## TaCoAl (Imma)
MACE-MPA-0 (machine-learned potential) results
remark: without LO-TO splitting
highest Γ-point phonon frequency: 438 1/cm